When Ti19N20 (#47) is calculated with r2SCAN, the density is 5.27 g/cm³, the energy above competing phases is 45 meV/atom, the cohesive energy is 6.61 eV/atom and the states at Fermi level is 0.39 per eV per atom.